Calculated properties

At the PBEsol ΔSCF on r²SCAN+rVV10 geometries level, an N atom (in C2H9N2Si; bonded to 2 C and Si) of the adsorbed product of the step N-SiH(NMe2)2* + NH3 → N-SiH(NH2)(NMe2)* + HNMe2 (earlier: SiH(NMe2)3 binds at N-H and loses NMe2 as HNMe2) on β-Si3N4(0001) with 6.0 NH2 and 6.0 NH per nm² (coverage 0.67 per nm²) (remark: its lab check passed, but had no case like this; the product may have lower forms) shows a N 1s binding energy (referenced to the vacuum level of the adsorbate-free surface, calibrated to one measured line) of 402.74 eV and a N 1s binding energy shift relative to the substrate peak of 2.19 eV.

According to r²SCAN, the 7 In atoms in amorphous In-Ga-Zn oxide (In:Ga:Zn = 1:3:6) (defect-free, quenched sample 4) (remark: such values missed their lab check, which had only other elements; a learned potential made the glass) has a site-averaged absolute value of C_Q for ¹¹⁵In (all In sites) of 263 MHz, a mean indium-115 quadrupolar coupling magnitude C_Q for the 3 atoms with 5 oxygen nearest neighbours of 254 MHz and a mean indium-115 quadrupolar coupling magnitude C_Q for the 4 atoms with 6 oxygen nearest neighbours of 270 MHz.

At the rev-vdW-DF2//r²SCAN+rVV10 level, the reaction SnCl4(g) + H* → SnCl3* + HCl(g) (exchange with a surface group; the two bonds swap partners) at a surface Ge atom on H-terminated Ge(111) (1.25 nm² surface cell) (remark: not checked against measurements) shows an adsorption energy prior to reaction, negative for binding of -0.32 eV, an E_rxn (separated products vs. separated reactants) of -0.55 eV, a reaction energy from separated reactants to adsorbed products, before desorption of -0.80 eV and an E_des of the gaseous product of 0.25 eV.

At the LDA level, charge-compensated Y/Ce co-doped polar orthorhombic HfO2 (Pca2_1) with Y on 12.5% and Ce on 6.25% of cation sites and vacancies on 3.12% of O sites (no applied stress, random alloy modelled by one Hf26Y4Ce2O62 SQS, single-domain, axis convention: 1 the longest axis, 3 parallel to P on the fluorite-referenced branch) (remark: not checked against measurements; the polar phase is strongly distorted) shows an elastic constant C11 of 384 GPa, an elastic constant C22 of 416 GPa, an elastic constant C33 of 407 GPa, an elastic constant C23 of 145 GPa, an elastic constant C13 of 128 GPa and an elastic constant C12 of 147 GPa.

According to scalar-relativistic r²SCAN, an isolated V⁰–Ir⁰ atom pair (lowest electronic state found, unrestricted calculation) has a net number of unpaired electrons at 0.7 Å of 2, a net number of unpaired electrons at 0.8 Å of 2, a net number of unpaired electrons at 0.9 Å of 2, a net number of unpaired electrons at 1 Å of 2, a net number of unpaired electrons at 1.1 Å of 2 and a net number of unpaired electrons at 1.2 Å of 2.

At the ωB97M-V/SMD//B3LYP-D4 level, OH⁻-mediated Nb–O bond scission in the Nb2O5 model cluster NbO(OH)2-ONbO(OH)2 in water (microsolvated by 3 additional H2O, c(etchant) = 1 mol/L, bond hydrolysis) (remark: this method missed its lab check; includes the metal's uptake of water; the metal may hold too few waters; forms with a further bridge, which can be much lower, were left out) shows a Gibbs free energy of association of the separated reactants into the reactant complex at 25 °C of -82.6 kJ mol⁻¹, a Gibbs free energy of activation for Nb–O bond cleavage at 25 °C relative to the separated reactants of -20.5 kJ mol⁻¹ and a Gibbs free energy of the product complex relative to the separated reactants at 25 °C of -23.0 kJ mol⁻¹.

According to transition-state theory with Eckart tunneling on PW6B95-D3(BJ)//ωB97X-D3(BJ), the gas-phase formation of TiCl4 and CH4 from Ti(CH3)Cl3 and HCl by protonolysis (remark: the same calculation in ωB97M-V missed its lab check on rates) has a log10 of the high-pressure-limit rate constant (cm³ molecule⁻¹ s⁻¹) at 100 °C of -21.1, a log10 of the high-pressure-limit rate constant (cm³ molecule⁻¹ s⁻¹) at 200 °C of -19.5, a log10 of the high-pressure-limit rate constant (cm³ molecule⁻¹ s⁻¹) at 300 °C of -18.4 and a log10 of the high-pressure-limit rate constant (cm³ molecule⁻¹ s⁻¹) at 400 °C of -17.7.

According to r²SCAN+rVV10, a surface O atom (bonded to 3 Ti; level with the adsorbate-free surface's top heavy atom) beside reacted N2O (split into N2 (with no bond to the surface) and O (on Ti)) on O-terminated TiN(111) (1 ML of O on the sites of the next N layer, with H on one third of the O atoms) (1.08 nm⁻² coverage) (remark: an idealized termination; other products may be lower) has a smallest bond length d(O–Ti) of 1.93 Å and a d_max(O–Ti) of 1.98 Å.

At the r²SCAN level, a free-standing [110] NW (diameter 0.42 nm) of NbP (niobium phosphide) [I41md] (periodic Nb2P2 cell of 4 atoms, current parallel to the wire, at 300 K) (remark: not checked against measurements; the relaxation wasn't fully converged; magnetic here, unlike the bulk, perhaps spuriously) shows a ballistic conductance Gb of 1.50 G₀, a ballistic conductance per unit cross-sectional area of 0.856 ×10¹⁵ S/m², a ratio of ballistic conductance per cross-sectional area to that of the bulk of 12.9, a bulk-normalized conductivity (CRTA, same τ as bulk) of 25.4 and a percentage of ballistic conductance carried by majority-spin electrons of 67 %.

According to r²SCAN+rVV10//rev-vdW-DF2, the elementary reaction MoO2Cl2* → MoO2Cl* + Cl* on Si-terminated MoSi2(112) (tetragonal phase) at a preadsorbed Si coverage of 16.9 nm⁻² (surface cell area 1.24 nm²) (remark: the same calculation in rev-vdW-DF2 missed its lab check on clean surfaces' barriers; the surface itself rearranges; the layer rearranges into a lower form than its reference; the layer has a lower arrangement that the search missed; counts from the reactant's rearranged layer) has a barrier height from the adsorbed reactant to the transition state of 0.29 eV.

According to ωB97M-V//ωB97X-D3(BJ), gaseous SOBr (name: bromooxosulfur) (remark: a ground state's spin is unsure) has a Br 4p character of the excess-electron orbital in the relaxed anion of 94 % and an rms radius of the anion orbital holding the extra electron after geometry relaxation of 1.5 Å.

At the r²SCAN+rVV10 level, GaEt3 adsorbed on hydroxylated hexagonal La2O3(0001), with 10.0 OH per nm² (coverage 0.83 per nm², intact) (remark: one of several forms of this termination; the surface is metastable, as it has a lower form) shows a shortest bond length between an Ga atom of the adsorbate and an O atom of the surface of 2.00 Å and a maximum change in Ga–C bond length upon adsorption of 0.047 Å.

At the rev-vdW-DF2 on r²SCAN+rVV10 geometries level, one NH3 molecule in hydrogenated amorphous SiCN with 39 atomic percent hydrogen (simulated as Si36N22C28H54) (min.-energy site, 1 cell, d(center–nearest atom) = 2 Å in pristine glass, min. contact d(N···H) = 1.90 Å) (remark: not checked against measurements; the glass is a bond-switching model) shows an E_sol (vs. free gas, < 0 if bound) of -0.55 eV.

At the RPBE//r²SCAN+rVV10 level, the etch reaction 1/2 In2O3(s) + 3 HCl(g) + 2 PEt3(g) → InCl3(PEt3)2(g) + 1.5 H2O(g) of bulk solid In2O3 [Ia-3] (remark: only r2SCAN+rVV10 has a lab check's verdict) shows an overall reaction energy per atom removed of -2.64 eV.

At the ωB97M-V//r²SCAN+rVV10 level, the reaction Al* + 3 F* + 3 Zn(C2H5)2(g) → Al vacancy + Al(C2H5)3(g) + 3 ZnF(C2H5)(g) at a top Al atom (originally bonded to 5 F) on α-AlF3(01-12), 5c site (1.92 nm² surface cell) (remark: r2SCAN+rVV10 missed its lab check on which materials etch) shows an overall reaction energy per atom removed of 7.76 eV.

According to ωB97M-V/SMD//B3LYP-D4, the hydrolytic cleavage of the Si-C bond in aqueous SiF3-CH3 (a cluster representing a low-k OSG dielectric) (in neat water with 3 additional explicit waters, associative route) (remark: this method missed its lab check; the change with temperature is unreliable) has a Gibbs free energy barrier at 80 °C (largest rise from the reactants or any preceding minimum) of 162.2 kJ mol⁻¹, a common logarithm of the transition-state theory (TST) rate per bond per second in pure water at 80 °C of -11.1, a Gibbs free energy barrier at 160 °C (largest rise from the reactants or any preceding minimum) of 175.9 kJ mol⁻¹ and a common logarithm of the transition-state theory (TST) rate per bond per second in pure water at 160 °C of -8.3.

At the HISS level, interstitial H near the interface of HfO2 on Si(001) (6.9 Å into the amorphous HfO2 from interface 2, the lower (001) face of Si against HfO2, bonded to 1 O at charge +1, bonded to 2 Hf at charge -1, Fermi level at the VBM of Si, against H2 molecules) (remark: one site in one model; not checked against measurements) shows a formation energy, charge state +1 of -0.72 eV and a formation energy, charge state -1 of 2.16 eV.

At the r²SCAN-D4//ωB97X-D3(BJ) level, the gas-phase dissociative electron attachment e⁻ + WCl3 → WCl2 + Cl⁻ (remark: not checked against measurements; a ground state's spin is unsure) shows a thermochemical threshold Eth(0 K) of 0.95 eV.

At the HSE06-D3(BJ)//r²SCAN+rVV10 level, the reaction O-H* + HfCl4 → O-HfCl3* + HCl (first ligand exchange) on OH-terminated amorphous Ta2O5 (4.7 OH nm⁻²) (1.27 nm² supercell) (remark: not checked against measurements; one patch of a glass that a learned potential made) shows an adsorption energy prior to reaction (negative values indicate binding) of -2.30 eV, a reaction energy at the best site found, after byproduct desorption and relative to the separated reactants of -1.72 eV and a reaction energy from isolated reactants to adsorbed products (before desorption) of -2.04 eV.

According to CCSD(T)//ωB97X-D3(BJ), dissociative electron attachment to gas-phase CF2I2 yielding F⁻ and CFI2 (remark: not checked against measurements) has a thermochemical threshold Eth(0 K) of 1.34 eV.

According to ωB97M-V/SMD//B3LYP-D4, the second transition state in the aqueous cleavage of the Si-O bond of Si(OSiH3)3-OSiH3 (a cluster model of SiO2) by acid hydrolysis with H3O⁺ (3 further explicit waters, etchant at 1 mol/L, associative path; at this point: H transfer) has a Si(central)–O(leaving) Wiberg index of 0.46, a partial charge on the central Si from IAO population analysis of 1.88 e and an IAO partial charge of the leaving oxygen atom of -0.88 e.

At the r²SCAN level, a Ga atom (bonded to 4 O; to 5 O without the defect; 3.84 Å from the defect) at an O vacancy (charge +2; the missing O was bonded to 3 Ga; nearest metals Ga at 2.2 Å, Ga at 2.3 Å, Ga at 2.7 Å, Ga at 3.3 Å and Ga at 3.8 Å) in Ga2O3 in the amorphous phase (remark: such values missed their lab check; a learned potential made the glass; the sign means little, as η is near 1) shows a ⁷¹Ga quadrupole coupling C_Q (eQV_zz/h) of 14.5 MHz and an electric field gradient asymmetry parameter of 0.99.

At the ωB97X-D3(BJ) level, gas-phase abstraction from Ni(dmap)2 by atomic H to form Ni(CH3N(CH3)CH2C(CH3)O)(dmap) and H2 (dmap: 1-dimethylamino-2-propoxide) shows an entropy of activation at 298 K and 1 bar (doublet pathway, from separated reactants) of -85.6 J/(mol K) and a ZPVE term in the enthalpy barrier for the doublet channel with respect to infinitely separated reactants of -1.5 kJ mol⁻¹.

According to r²SCAN+rVV10, anatase-type TiO2 with Ti-site co-doping by 2 Zn and 4 Ta per 12 formula units (most stable ordering identified (P-1), optimized at zero stress) (remark: not checked against measurements) has a ⟨Zn–X⟩ bond length of 2.053 Å, an effective CN of Zn atoms of 5.6, a ⟨Ta–X⟩ bond length of 1.971 Å, an effective CN of Ta atoms of 5.9, a ⟨Ti–X⟩ bond length of 1.951 Å and an effective CN of Ti atoms of 5.9.